{"formula": "amorphous oxide of Ga and Zn in the atomic ratio 1:2", "case": "Zn atom (bonded to 4 O; 3.94 Å from the defect) at interstitial H (charge -1; as a hydroxyl; nearest metals Zn at 2.4 Å, Ga at 2.5 Å, Zn at 2.5 Å, Zn at 2.5 Å and Ga at 3.0 Å)", "xc": "HSE06 on r²SCAN geometries", "remark": "such values missed their lab check; a learned potential made the glass; metals trap two of the electrons, and in HSE06 such forms are almost never as stable as charge +1; the sign means little, as η is near 1", "C_Q(⁶⁷Zn) [MHz]": -25.8}
{"formula": "bare (0001)-oriented cobalt surface", "case": "Cl atom (in Cl2Si; bonded to Si; one of 2 alike) of reacted SiH2Cl2 (split into Cl2Si (on Co) and 2 × H (on Co)), θ = 1.19 nm⁻²", "xc": "r²SCAN+rVV10", "remark": "other products may be lower", "bond distance R(Cl–Si) [angstrom]": 2.06, "perpendicular height above the outermost heavy atom of the adsorbate-free substrate [angstrom]": 3.5}
{"formula": "Mg at the Σ3 (112)[1-10] symmetric tilt grain boundary in fcc Cu", "case": "substituting for Cu, 3.19 solute atoms per nm²", "xc": "r2SCAN meta-GGA", "nearest-neighbour Mg–Cu spacing (minimum) [angstrom]": 2.50, "Bader charge on the magnesium solute [e]": 1.59, "change in grain boundary normal expansion with respect to the clean boundary [angstrom]": 0.22}
{"formula": "free-standing (110) slab of polar orthorhombic (Pca21) HfO2 with 8 cation layers", "case": "polarization axis c, lattice free to relax in plane, areas based on the as-cleaved geometry, adsorbate-free", "xc": "one-shot HSE06 on r²SCAN+rVV10 orbitals and geometries", "remark": "this method missed its lab check; the k-mesh can miss a band edge", "ionisation energy from the bulk band edge (mean of both faces) [eV]": 7.07}
{"formula": "perovskite (SrTiO3)_4 containing 1 substitutional Zr at Ti positions", "case": "(111) epitaxial film at a biaxial misfit strain of +2%, P1 phase", "xc": "r²SCAN+rVV10", "remark": "not checked against measurements; for one orientation of the dopants", "maximum O displacement from the ideal position [angstrom]": 0.36}
{"formula": "amorphous NiSi2", "case": "melt-quenched", "xc": "LDA on PBEsol geometries", "remark": "a learned potential made the glass", "density of states at the Fermi energy N(EF) [states/(eV atom)]": 0.34, "energy above the Fm-3m crystal [eV/atom]": 0.250}
{"formula": "non-crystalline In–Ga–Zn oxide with [In]:[Ga]:[Zn] = 4:1:1", "case": "O atom (bonded to 3 In; 3.86 Å from the defect) at interstitial H (charge +1; as a hydroxyl; nearest metals Zn at 2.5 Å, In at 2.6 Å, Ga at 2.6 Å, In at 2.7 Å and In at 3.0 Å)", "xc": "HSE06 on r²SCAN geometries", "remark": "such values missed their lab check; a learned potential made the glass; the sign means little, as η is near 1", "¹⁷O quadrupole coupling constant (C_Q) [MHz]": 5.43}
{"formula": "Ni2Si", "sg": "Pnma", "case": "C trapped at a vacancy of Ni, the lowest of the inequivalent Ni sites, C next to 3 Ni and 3 Si, including the vacancy's formation, C taken from CH4 with release of H2, removed Ni referred to the pure element", "xc": "PBEsol on rescaled r²SCAN geometries", "remark": "not checked against measurements", "heat of solution without zero-point correction [eV]": 4.94, "ZPE-corrected solution energy (ZPE from r2SCAN) [eV]": 4.38}
{"formula": "amorphous In-Ga oxide (In:Ga = 1:5)", "case": "11 O atoms (those within 4 Å of the defect) at an O vacancy (charge +2; the missing O was bonded to 1 In and 2 Ga; nearest metals Ga at 2.0 Å, In at 2.4 Å, Ga at 2.5 Å, Ga at 3.4 Å and Ga at 3.7 Å)", "xc": "r2SCAN meta-GGA", "remark": "not checked against measurements; a learned potential made the glass; the structure isn't a minimum in HSE06; includes a lasting rearrangement of the glass; without the cell's charged background, about 0.2 eV higher per unit of positive charge", "average O 1s XPS binding-energy shift (initial-state approximation, referenced to the same atoms without the defect) [eV]": 0.08}
{"formula": "non-crystalline In–Ga–Zn oxide with [In]:[Ga]:[Zn] = 2:1:1", "case": "O atom (bonded to 2 In and 1 Zn at 1.91 to 2.11 Å), defect-free, melt-quenched sample 2", "xc": "HSE06 on r²SCAN geometries", "remark": "such values missed their lab check; a learned potential made the glass", "¹⁷O quadrupole coupling constant (C_Q) [MHz]": 4.67}
{"formula": "CoAl", "sg": "Pm-3m", "case": "free-standing 1.2 nm thick (110) film, 6 atomic layers, with 8.9 F atoms/nm² adsorbed in an ordered layer on the top face", "xc": "GGA-PBEsol", "density of states at the Fermi energy per conductor atom [states/(eV atom)]": 0.475}
{"formula": "the gas-phase dissociation SnH3(OH)⁺ → SnH3⁺ + OH", "xc": "ωB97M-V//ωB97X-D3(BJ)", "remark": "not checked against measurements", "0 K dissociation energy [eV]": 1.15}